Calculated properties

When Sn2H3Br [Cmcm] is calculated with r²SCAN+rVV10, the harmonic mean of the directional hole effective masses is 0.194 m₀.
When Cd₃MgSeTeS₂ [Amm2] is calculated with LDA, the harmonic mean of the directional hole effective masses is 0.285 m₀, the Voigt–Reuss–Hill shear modulus is 16.34 GPa, the Hill Young's modulus EH is 44.70 GPa, the largest normal-mode wavenumber at the simulation cell's Brillouin-zone center is 350.1 cm^-1, the E_mix (ref. MgCd₃SeTe₃ and MgCd₃SeS₃, both Amm2) is 29.11 meV per atom and the polycrystalline Poisson's ratio ν (Hill average) is 0.368.
We ran LDA on MgCd2F6 [P-31m] and found that its harmonic mean of the directional hole effective masses is 1.792 m₀.
When Ti₂Ba₃O₇ [I4/mmm] is calculated with r²SCAN+D3(BJ)-ATM (remark: doubtful), the harmonic mean of the directional hole effective masses is 5.124 m₀.
When GaAgSiSe₄ [I4̄] is calculated with WC, the harmonic mean of the directional hole effective masses is 1.038 m₀.
When Ga₄SrBaO₈ [P3̄1m] is calculated with LDA (remark: doubtful), the harmonic mean of the directional hole effective masses is 2.866 m₀.
We ran LDA on Ba₂BN₂H [R3̄m] and found that its harmonic mean of the directional hole effective masses is 0.941 m₀.
When ZrLa₂CaO₆ [R3̄] is calculated with optB88-vdW, the harmonic mean of the directional hole effective masses is 2.100 m₀.